(SF₃)(BF₄) (trifluorosulfonium tetrafluoroborate) (P4̄), element: S / BSE on r2SCAN / energy of the first S K-edge peak below the conduction band minimum (BSE) 8.0 eV / S K-edge XLD 0.94 Mb